DFT results

Q: What does HISS give for the point defect B_i in cubic boron nitride (overall spin moment 0 μB when the defect charge is +1, 1 μB when it is 0, metastable arrangement when it is +1) (remark: such values missed their lab check)?
A: The vertical emission energy for radiative capture of an electron by the defect in charge state +1 is 0.84 eV, the vertical electron photoionization energy of the defect in charge state 0 is 4.73 eV, the E_em for hole capture at q = 0 (vertical, if radiative) is 1.92 eV and the optical ionization energy (vertical) for hole detrapping from charge +1 is 5.81 eV.

Task: estimate the ωB97M-V/SMD//B3LYP-D4 result for HF-assisted aqueous H2O2 oxidation of Si-H in the Si(SiH3)F2-H model cluster of silicon (3 more explicit waters, c(etchant) = 1 mol/L, etchant preassembled, oxidation in multiple steps) (remark: this method missed its lab check).
Answer: gas-phase ΔE_el part of the activation Gibbs energy at 25 °C 38.7 kJ mol⁻¹, continuum solvation correction ΔΔG_solv to the free-energy barrier at 25 °C 1.1 kJ mol⁻¹, ZPE contribution to ΔG‡ at 25 °C -4.2 kJ mol⁻¹, thermal enthalpy contribution to ΔG‡ at 25 °C 1.2 kJ mol⁻¹ and entropy term (-TΔS) of the free energy barrier at 25 °C 48.0 kJ mol⁻¹

Task: estimate the harmonic transition-state theory on optB88-vdW//rev-vdW-DF2 result for RuF5* + B* → RuF4* + BF* over Ru(0001) at an B precoverage of 23.6 per nm² (lateral cell area: 1.02 nm²) (remark: the same calculation in rev-vdW-DF2 missed its lab check on clean surfaces' barriers; the surface itself rearranges; the layer rearranges into a higher form than its reference, and a lower one may exist; an adsorbed state may be short-lived; it may split as it lands; the layer has a lower arrangement that the search missed; the search may have missed a lower arrangement of the layer; only an estimate, as no saddle converged; may be too fast, as any rise to the separated fragments isn't counted).
Answer: log10 of the forward rate constant in s⁻¹ at 200 °C, per site at unit coverages 12.0, log10 of the forward rate constant in s⁻¹ at 300 °C, per site at unit coverages 12.2 and log10 of the forward rate constant in s⁻¹ at 400 °C, per site at unit coverages 12.3

Q: What does HISS give for a Si vacancy–H complex near the Si4O5N2/Si(001) interface (depth in Si = 1.0 Å, relative to interface 1) (remark: one site in one model; the passivant doesn't stay bonded at the defect; the defect moves or rebonds away from this site; not checked against measurements)?
A: The energy gain on capture of a free H atom (positive if bound) without change of the charge state +1 is 3.67 eV, the binding energy relative to an isolated H atom with the Fermi level at the Si valence band maximum (positive = bound) is 3.67 eV and the E_bind (isolated H atom reference, E_F = E_V + E_g/2 of Si, > 0 if bound) is 3.66 eV.

Task: estimate the r2SCAN+rVV10 result for free-standing SnO2 in the rutile structure (P42/mnm, (110) slab, thickness = 4 cation layers) (2×1 surface cell, 43 Å², top and bottom faces each with 1 substitutions of 2 F for one O) (remark: not checked against measurements).
Answer: mean bond distance for surface fluorine with 1 nearest-neighbour cation 1.91 angstrom, mean Bader charge on surface fluorine atoms coordinated to 1 cation -0.71 e, ⟨M–F⟩ bond length of 2-coordinated surface F atoms 2.10 angstrom, average net atomic charge (Bader) of surface fluorine with 2 cation neighbors -0.74 e, ⟨M–O⟩ bond length of 2-coordinated surface O atoms 1.97 angstrom and average net atomic charge (Bader) of surface oxygen with 2 cation neighbors -1.17 e

Task: estimate the LAK with a full core hole on r2SCAN geometries result for an O atom (neighbours Ga at 1.86 Å (which has 4 O), Ga at 1.96 Å (3 O), In at 2.14 Å (6 O); 2.28 Å from the defect) at an O vacancy (charge 0; the missing O was bonded to 3 Ga; nearest metals Ga at 1.2 Å, Ga at 1.7 Å, Ga at 3.0 Å, Zn at 3.1 Å and Ga at 3.5 Å) in amorphous In-Ga-Zn oxide (In:Ga:Zn = 1:4:1) (remark: such values missed their lab check; a learned potential made the glass).
Answer: ΔE_onset (O K-edge XAS, relative to the same atom without the defect) 0.12 eV and centre-of-gravity shift of the O K-edge absorption spectrum with respect to the same atom in the defect-free cell -0.30 eV

Task: estimate the DD-PBE0 on HSE06 geometries result for a N_i-N_i pair in AlN (aluminium nitride) (charge +1, spin 1/2, about C1 symmetry, nucleus: Al with 4 N at 1.87 to 1.88 Å, 2.76 Å from the atom with the most spin).
Answer: ²⁷Al quadrupolar coupling constant 4.95 MHz and net unpaired spin inside the atomic Voronoi polyhedron 0.011 electrons

Q: What does LDA give for vacancy-compensated Al-doped Zn0.67Mg0.33O in the layered hexagonal phase, kept flat, with 8.33% Al and 4.17% vacancies per cation site (fully relaxed, single Zn26Mg16Al4O48 SQS) (remark: not checked against measurements)?
A: The relative energy with respect to the wurtzite phase is 5.0 meV per formula unit.

Q: What does ωB97M-V/SMD//B3LYP-D4 give for transition state 2 of the ScF2(H2O)-NHSc(OH)2(H2O) + HF2⁻ reaction in aqueous solution (Sc–N scission, cluster model of ScN) (3 further explicit waters, etchant at 1 mol/L, a path on which the metal first binds the new group; at this point: Sc-F forms)?
A: The Wiberg bond index of the Sc–N bond to the leaving group is 0.49, the IAO charge on the central Sc atom is 1.45 e, the leaving N atom charge (IAO) is -1.00 e and the Wiberg bond index of the forming Sc–F bond is 0.09.

Q: What does harmonic transition-state theory on RPBE//rev-vdW-DF2 give for the reaction CCCH2O* → CH2CC* + O* on Ir(100)?
A: The log10(k_f/s⁻¹) at 200 °C is 6.0, the log10(k_f/s⁻¹) at 300 °C is 7.4, the log10(k_f/s⁻¹) at 400 °C is 8.3 and the log10 of the reverse rate constant in s⁻¹ at 300 °C, per site at unit coverages is 2.0.

Q: What does HSE06 on r2SCAN geometries give for an O atom (bonded to 2 In and 2 Zn at 1.94 to 2.40 Å) in amorphous In-Zn mixed oxide with a molar In-to-Zn ratio of 2:1 (quenched sample no. 5, free of defects) (remark: such values missed their lab check; a learned potential made the glass)?
A: The electric quadrupole coupling constant C_Q of the O-17 nucleus is -2.73 MHz.

Q: What does r2SCAN+rVV10 on rescaled rev-vdW-DF2 geometries give for Pt_Ni in NiSi(010) (Ni/Si-terminated, site depth 5.0 Å) (axes chosen so that b < a < c) (remark: the same calculation in rev-vdW-DF2 missed its lab check on pure metals)?
A: The Pt_Ni defect formation energy (μ_Pt from solid Pt, μ_Ni from ferromagnetic bulk Ni) is -0.27 eV.

Task: estimate the r2SCAN+rVV10 on rescaled rev-vdW-DF2 geometries result for subsurface boron occupying an interstitial position in Al-terminated Al3Ti(110) (1.4 × 10¹⁴ B atoms/cm², most stable position down to a depth of 2.15 Å) (remark: the same calculation in rev-vdW-DF2 missed its lab check on pure metals).
Answer: B absorption energy E_abs referenced to gas-phase BH3 − 3/2 H2 (negative values are exothermic) -0.40 eV and E − E(B on surface) -0.77 eV

Task: estimate the r2SCAN result for the 12 non-hydroxyl O atoms (those within 4 Å of the defect) at interstitial H (charge +1; as a hydroxyl; nearest metals In at 2.6 Å, Ga at 2.7 Å, In at 2.7 Å, In at 2.8 Å and In at 2.8 Å) in amorphous 3:1:1 indium-gallium-zinc oxide (remark: not checked against measurements; a learned potential made the glass; without the cell's charged background, about 0.2 eV higher per unit of positive charge).
Answer: average initial-state O 1s BE shift vs. the same atoms in the defect-free cell 0.14 eV

Q: What does RPBE//rev-vdW-DF2 give for (CH3)2NNH2* → CH3N(CH3)NH* + H* on Pt(111)?
A: The activation barrier relative to the adsorbed reactant is 1.17 eV and the E_TS relative to the gas-phase reactant is 0.56 eV.

Q: What does r2SCAN give for an O atom (bonded to 4 Zn; 3.44 Å from the defect) at interstitial H (charge +1; as a hydroxyl; nearest metals Zn at 2.4 Å, In at 2.7 Å, In at 2.7 Å, Zn at 2.9 Å and Zn at 3.0 Å) in amorphous 2:1:3 indium-gallium-zinc oxide (remark: not checked against measurements; a learned potential made the glass; without the cell's charged background, about 0.2 eV higher per unit of positive charge; with the core hole its sign may differ)?
A: The O 1s binding energy shift in the initial-state approximation, relative to the O mean in the pristine film is -0.21 eV and the initial-state chemical shift of the O 1s XPS binding energy from the same atom's defect-free value is 0.10 eV.